With r²SCAN+rVV10, we obtain for CsNb2S4 (Pnnm) a mean atomic volume of 24.6 Å^3/atom.
Calculations on AlIn3P4 (P-43m) with hybrid DFT (HSE06) yield a mean atomic volume of 24.3 Å^3/atom.
With Boltzmann equation in r²SCAN+rVV10, with Zn's mass set to 24.3, we obtain for SSe2Zn3 (Cc) (temperature: 300, grain: 20, mass of: Zn, mass: 24.3) a relative weight of four-phonon processes in the scattering of heat-conducting phonons at room temperature after changing the mass of one atomic species (r2SCAN Boltzmann transport) of 11.2 %, a phonon mean free path at 50% cumulative lattice thermal conductivity at room temperature (BTE, r2SCAN, one element's mass changed) of 234.9 nm, a lattice thermal conductivity along the a axis at room temperature from the Boltzmann transport equation in r2SCAN with the atomic mass of one element changed of 18.63 W/m·K, a b-axis lattice thermal conductivity at room temperature (BTE, r2SCAN) with the atomic mass of one element changed of 16.85 W/m·K, a κph ∥ c (300 K, phonon BTE, DFT-r2SCAN, modified mass for one element) of 19.52 W/m·K and a direction-averaged κL (20 nm grains, 300 K, r²SCAN phonon BTE, one element's mass changed) of 3.35 W/m·K.
With r²SCAN, harmonic, we obtain for antiperovskite CInTi3 a lowest Γ-point optical phonon frequency (r2SCAN, negative if imaginary) of 171 1/cm, a frequency of the top phonon branch at Γ at the r2SCAN level, ignoring LO-TO splitting of 640 1/cm, a minimum r2SCAN phonon frequency at cell-doubling zone-boundary points (negative if imaginary) of 93 1/cm, a wavenumber of the largest imaginary mode at the r²SCAN level (written as negative, 0 if absent) of 0 1/cm, a highest phonon frequency calculated with r2SCAN of 640 1/cm and a phonon DOS centroid (r2SCAN) of 280 1/cm.